DFT results

N at the asymmetric 70° grain boundary (10 -6 -4 1)/(8 -6 -2 -9) in hcp Ru (lowest arrangement found, 1.99 solute atoms per nm²) was studied in LAK + Landauer transport (remark: the same calculation in r2SCAN missed its lab check on pure metals' clean boundaries; a lower structure may exist), where its ΔRA relative to the clean boundary equals 0.016 fΩ m², its specific resistance equals 0.781 fΩ m², its mean electron reflection probability for incidence from the (10 -6 -4 1) grain equals 52.4 %, its mean electron reflection probability for incidence from the (8 -6 -2 -9) grain equals 58.1 % and its G/A (Landauer) equals 0.7073 ×10¹⁵ S/m². A Zn atom (bonded to 4 O at 1.96 to 2.10 Å) in a-InGaZnO4 at a low density of 5.53 g/cm³ (quenched, defect-free, sample ID 2) was studied in HSE06 on r²SCAN geometries (remark: such values missed their lab check; a learned potential made the glass), where its ⁶⁷Zn quadrupole coupling constant (C_Q) equals -21.9 MHz. A N dopant on an O site neighboring Cu in an interstitial position in monoclinic hafnia (global-minimum configuration found for each charge state) was studied in hybrid DFT (HSE06) (remark: the supercell may bias an open shell's anisotropy; not checked against measurements), where its (+2/+1) charge transition level above the VBM at -1.5% hydrostatic volume change equals 1.610 eV, its (+2/+1) charge transition level above the VBM at +1.5% hydrostatic volume change equals 1.612 eV, its CTL (+2/+1) referenced to the valence band edge, -2% in-plane biaxial strain on (001) equals 1.638 eV, its CTL (+2/+1) referenced to the valence band edge, +2% in-plane biaxial strain on (001) equals 1.633 eV, its defect level E(+2/+1) − Ev, uniaxially stressed along [100] to -1% strain equals 1.616 eV and its defect level E(+2/+1) − Ev, uniaxially stressed along [100] to +1% strain equals 1.594 eV. Within RPBE-D3//r²SCAN+rVV10, BuPO3H2 adsorbed on Si(100)-(2×1), with one Cl on each dimer atom (coverage 0.42 per nm², reacted: 1 of its O on 1 Si, Cl came loose from the slab, and in the surface 1 Si-Cl bond opened) (remark: not checked against measurements; other products may be lower) is found to have an adsorption energy of the reacted state relative to the gas-phase molecule (negative if exothermic) of -0.39 eV.